Simulation summary

orthorhombic Na5Fe6Ge2As4 in Cmm2, no. 35; r²SCAN; volume 19.8 Å³ per atom